Crystal & System & Functional & Remark & Work function of the bare surface [eV] \\
\hline
clean Al(111) single-crystal surface & ordered monolayer of the phosphonic acid C18H39O3P (R-PO(OH)2 → RPO3* + H2, R = octadecyl), Γ = 4.84 molecules nm⁻², 1/cell & optB88-vdW on rev-vdW-DF2 geometries & not checked against measurements; noisy by about 0.05 eV & 4.26 \\